Calculated properties

crystal & method & calculated excess of the least direct gap over the band gap by G0W0, before the exciton [eV] \\
\hline
scheelite-type hafnium germanate & G0W0@r2SCAN & 0.12 \\